DFT results

monoclinic NbAgTe<sub>2</sub> (Cm)
functional: r2SCAN+rVV10
ρλ product along the least favorable axis: 171 ×10⁻¹⁶ Ω m²

monoclinic TiAs<sub>2</sub> (C2/m)
functional: DFT (r2SCAN)
ρλ product along the least favorable axis: 38.8 ×10⁻¹⁶ Ω m²

orthorhombic Ga<sub>4</sub>NiCoSc<sub>2</sub> (Amm2)
functional: DFT (r2SCAN)
ρλ product along the least favorable axis: 17.0 ×10⁻¹⁶ Ω m²

V3Ga2Al (Cmmm)
functional: DFT (r2SCAN)
ρλ product along the least favorable axis: 16.8 ×10⁻¹⁶ Ω m²